Simulation summary

[r²SCAN] Mg substituting for Al at the Σ3 (112)[1-10] symmetric tilt grain boundary in CsCl-type RuAl, solute concentration per unit boundary area: 4.59 nm⁻²: shortest Mg-Ru contact = 2.57 Å, shortest Mg-Al contact = 2.75 Å, Bader partial charge on the Mg solute = 1.59 e, solute-induced expansion normal to the boundary (relative to the clean boundary) = 0.07 Å